{"compound": "zinc-blende AlAs", "space_group": "F-43m", "system": "Hf on Al's site, charge +1", "method": "DFT (r2SCAN)", "isotropic on-site force constant of Hf [eV/Å²]": 14.2}
{"compound": "corundum (Al2O3)", "system": "substitutional Hf on the Al site, uncharged, spin magnetic moment 1 μB", "method": "hybrid DFT (HSE06)", "remark": "the force constants are rough", "smallest eigenvalue of the on-site force-constant matrix of Hf [eV/Å²]": 19.3, "Hf self-force constant in the principal direction of intermediate stiffness [eV/Å²]": 29.1, "on-site spring constant k_max of hafnium in the direction of greatest stiffness [eV/Å²]": 33.4}
{"compound": "3C-SiC", "system": "substitutional Hf on the Si site, uncharged", "method": "DFT-PBEsol", "remark": "from a small supercell, whose images affect the defect strongly", "isotropic on-site force constant of Hf [eV/Å²]": 27.7}